Computed values

Q: What does DFT (PBE) give for the neutral point defect V_As (next to 2 Al, 1 Ga and 1 In) in InGaAlAs3 (space group Cm) (36-atom cell) (remark: doubtful: the moment doesn't fit the electron count, so bands are partly filled on this k-mesh)?
A: The net spin magnetic moment per cell is 0.552 Bohr magnetons and the maximum site-projected spin moment is 0.036 Bohr magnetons.

Task: estimate the r2SCAN meta-GGA result for a neutral Mo vacancy (site 3 of 4) in Mo4S7Se (space group P3m1) (48-atom cell) (remark: doubtful: the moment doesn't fit the electron count, so bands are partly filled on this k-mesh).
Answer: net spin magnetic moment per cell 1.5 Bohr magnetons and maximum site-projected spin moment 0.182 Bohr magnetons

Task: estimate the RPBE+D3 result for the point defect P_Se (site 1 of 2) in KNaLi2Se2 (space group P4mm) (under +1% of biaxial strain in the (001) plane, 12.5% P).
Answer: net spin magnetic moment per cell 1 Bohr magnetons and maximum site-projected spin moment 0.245 Bohr magnetons

Task: estimate the vdW-DF result for a neutral Se vacancy (next to 3 Ti) in TiSnS2Se2 (space group P3m1) (24-atom cell) (remark: doubtful).
Answer: net spin magnetic moment per cell 2 Bohr magnetons and maximum site-projected spin moment 0.601 Bohr magnetons

Q: What does DFT-LDA give for the point defect Cl_S in ordered MgSe0.75S0.25 (space group Pm-3m) (1 in 4) (remark: doubtful)?
A: The net spin magnetic moment per cell is 0.010 Bohr magnetons and the maximum site-projected spin moment is 0.001 Bohr magnetons.

Q: What does mBJ give for the point defect Pb_In (site 2 of 3) in Sc2In3AlN6 (space group Pm) (1 in 6) (remark: doubtful)?
A: The net spin magnetic moment per cell is 0.910 Bohr magnetons.

Task: estimate the PBE+D3 result for C substituting for N (next to 2 Ge and 2 Si) in Ge3Si3N8 (space group R-3m) (12.5% C).
Answer: net spin magnetic moment per cell 0.965 Bohr magnetons and maximum site-projected spin moment 0.527 Bohr magnetons

Q: What does DFT-LDA give for the neutral point defect P_Ga (site 2 of 3) in ordered Ga0.6Al0.4P (space group Cm) (30-atom cell)?
A: The net spin magnetic moment per cell is 0.000 Bohr magnetons and the maximum site-projected spin moment is 0.000 Bohr magnetons.

Task: estimate the DFT (PBE) result for a neutral Ga vacancy in Ga2AlN3 (space group I-4m2) (30-atom cell).
Answer: net spin magnetic moment per cell 3 Bohr magnetons and maximum site-projected spin moment 0.233 Bohr magnetons

Q: What does DFT (PBE) give for the neutral point defect V_Ge (next to 1 Ge and 3 Si) in ordered Si0.5Ge0.5 (space group R3m) (32-atom cell) (remark: doubtful)?
A: The net spin magnetic moment per cell is 0.400 Bohr magnetons and the maximum site-projected spin moment is 0.025 Bohr magnetons.

Task: estimate the DFT (PBE) result for Bi substituting for Si (site 5 of 5) in GeSi5N8 (space group Pm) (1 in 15).
Answer: net spin magnetic moment per cell 1 Bohr magnetons and maximum site-projected spin moment 0.153 Bohr magnetons

Task: estimate the r2SCAN meta-GGA result for the point defect F_O in SiGeN2O (space group P2_1) (25% F).
Answer: net spin magnetic moment per cell 1 Bohr magnetons and maximum site-projected spin moment 0.348 Bohr magnetons

Q: What does optB88-vdW give for the point defect Si_N (site 1 of 2) in BN (space group P-6m2) (1 in 24)?
A: The net spin magnetic moment per cell is 1 Bohr magnetons and the maximum site-projected spin moment is 0.232 Bohr magnetons.

Q: What does DFT-LDA give for the neutral point defect V_H (site 1 of 2) in a sheet of MgH4ZnO4 (20-atom cell)?
A: The net spin magnetic moment per cell is 1 Bohr magnetons and the maximum site-projected spin moment is 0.585 Bohr magnetons.

Q: What does DFT (PBEsol) give for a neutral In vacancy in Cu2InGaO4 (space group Pmma) (32-atom cell)?
A: The net spin magnetic moment per cell is 3 Bohr magnetons and the maximum site-projected spin moment is 0.247 Bohr magnetons.

Task: estimate the DFT (PBE) result for the point defect Ga_Zn (site 3 of 4) in ZnS (space group R3m) (1 in 16) (remark: doubtful: the moment doesn't fit the electron count, so bands are partly filled on this k-mesh).
Answer: net spin magnetic moment per cell 0.630 Bohr magnetons and maximum site-projected spin moment 0.202 Bohr magnetons

Task: estimate the r2SCAN+D3(BJ) result for the neutral point defect V_Ga (4-fold site) in inverse spinel MgGa2O4 (space group Imma) (28-atom cell).
Answer: net spin magnetic moment per cell 3 Bohr magnetons and maximum site-projected spin moment 0.679 Bohr magnetons

Q: What does DFT (PBE) give for the point defect Al_C in Na2CO3 (space group C2/m) (1 in 8)?
A: The net spin magnetic moment per cell is 0.995 Bohr magnetons and the maximum site-projected spin moment is 0.100 Bohr magnetons.

Task: estimate the DFT (PBE) result for V substituting for Ti in Ba4Ti2PtO10 (space group Cmce) (1 in 4).
Answer: net spin magnetic moment per cell 1 Bohr magnetons

Task: estimate the rev-vdW-DF2 result for the point defect O_F (1-fold site) in SnF4 (space group I4/mmm) (under +0.8% of biaxial strain in the (001) plane, 5% O).
Answer: net spin magnetic moment per cell 1 Bohr magnetons

Task: estimate the r2SCAN+D3(BJ) result for Sb substituting for Se in KNaSe (space group F-43m) (1 in 8).
Answer: net spin magnetic moment per cell 1 Bohr magnetons and maximum site-projected spin moment 0.450 Bohr magnetons

Task: estimate the r2SCAN meta-GGA result for the point defect Bi_S (site 4 of 8) in ordered Cd0.25Zn0.75S (space group P3m1) (4.17% Bi) (remark: doubtful: the moment doesn't fit the electron count, so bands are partly filled on this k-mesh).
Answer: net spin magnetic moment per cell 0.751 Bohr magnetons and maximum site-projected spin moment 0.319 Bohr magnetons

Task: estimate the PBE+D3(BJ) result for a neutral S vacancy (site 2 of 3) in HfZrS3Se (space group P3m1) (24-atom cell) (remark: doubtful: the moment doesn't fit the electron count, so bands are partly filled on this k-mesh).
Answer: net spin magnetic moment per cell 1.115 Bohr magnetons and maximum site-projected spin moment 0.121 Bohr magnetons

Q: What does PBE+D3(BJ) give for the neutral point defect S_Al (next to 1 Al and 3 Se) in ordered AlSe0.5S0.5 (space group P-6m2) (72-atom cell) (remark: doubtful: the moment doesn't fit the electron count, so bands are partly filled on this k-mesh)?
A: The net spin magnetic moment per cell is 0.781 Bohr magnetons and the maximum site-projected spin moment is 0.160 Bohr magnetons.